{"formula": "Rh on In2AsP(001)", "xc": "r²SCAN", "interface energy per unit area [J/m²]": -0.42}